compound & space group & system & functional & remark & result \\
\hline
m-zirconia & - & point defect $\mathrm{Se_{O}}$, charge +1, spin 1/2, on the O site with 3 Zr at a mean 2.09 Å, about C1 symmetry, nucleus: Zr with 6 O at 2.03 to 2.25 Å and 1 Se at 2.95 Å, 2.95 Å from the atom with the most spin & DD-PBE0 on HSE06 geometries & this charge is never the stable one; the isotropic part is numerically unsure by about 3 MHz; the isotropic part lacks core polarization & ⁹¹Zr isotropic hyperfine coupling constant -5.71 MHz \\
fluorinated bixbyite In$_{2}$O$_{3}$(111) surface (3.4 bridging F/nm²) & - & surface In atom (bonded to 4 O and F, and to Cl of the adsorbate; 1.2 Å below the adsorbate-free surface's top heavy atom) beside reacted SiMe3Cl (split into C3H9FSi (with F from the slab, with no bond to the surface) and Cl (on In)), surface coverage 0.56 nm⁻² & r2SCAN+rVV10 & other products may be lower & In-O bond length (min) 2.09 angstrom; longest In–O bond length 2.24 angstrom; In–F bond length 2.29 angstrom; distance from surface In to the bonded Cl atom of the adsorbate 2.62 angstrom \\
mono-H-terminated Si(111), one H per top-layer Si & - & etch step (*Si)SiF3 + F(g) → *Si• + SiF4(g) (F• breaking the last Si-Si back bond), A = 1.15 nm² per surface cell & r2SCAN+rVV10 & not checked against measurements & E$_{rxn}$, isolated reactants to isolated products -3.77 eV \\
Nb impurity at the hcp-Ru Σ13(31$\bar{4}$0)[0001] STGB & - & solute concentration at the boundary of 1 atom/0.83 nm² & DFT (r2SCAN) & only its sign was checked against measurements; the host has moments that may be an artifact & Rice-Wang change in cleavage work per impurity atom (negative when embrittling), impurity left in place on cleavage 0.42 eV; change in work of separation per unit area (solute left in its as-cleaved position) 0.08 J m⁻² \\
WC & P-6m2 & Bi migration by the vacancy mechanism, on C's site, paired with a vacancy of C & RPBE on r2SCAN geometries & not checked against measurements; activation energies built on it missed their lab check & migration barrier within the (001) plane 4.03 eV; upper limit on the migration energy for diffusion in all three dimensions 5.12 eV; peak energy of the highest impurity–vacancy exchange step, measured from the most strongly bound impurity–vacancy pair 4.03 eV \\
amorphous In-Ga-Zn oxide (In:Ga:Zn = 2:1:3) & - & In atom (bonded to 6 O at 2.12 to 2.59 Å), defect-free, quenched sample 5 & LAK on r2SCAN geometries & such values missed their lab check, which had only other elements; a learned potential made the glass; the sign means little, as η is near 1 & ¹¹⁵In quadrupole coupling C_Q (eQV_zz/h) -181 MHz \\
ordered In$_{0.5}$Al$_{0.5}$P & P$\bar{4}$m2 & point defect $\mathrm{Zn_{Al}}$ & DD-RSH-CAM & - & Zn–P nearest-neighbour bond length for charge 0 2.40 angstrom; off-center displacement of Zn (charge state 0) 0.02 angstrom; Zn–P nearest-neighbour bond length for charge -1 2.41 angstrom; off-center displacement of Zn (charge state -1) 0.01 angstrom \\
(111) face of Cu$_{2}$O with no adsorbed species & - & recoil ejection of O from the surface, 7.197 eV primary knock-on atom O, 0.01 Å deeper than the outermost atom, 3 O–Cu bonds to the slab, directed along the normal toward vacuum, 1.24 nm² cell, 0 K, one simulation & r2SCAN molecular dynamics & - & potential energy gain after 5.94 fs 1.22 eV; potential energy gain after 12.99 fs 3.66 eV; potential energy gain after 23.17 fs 5.33 eV; potential energy gain after 34.65 fs 5.66 eV; potential energy gain after 51.74 fs 5.81 eV; potential energy gain after 72.74 fs 6.24 eV \\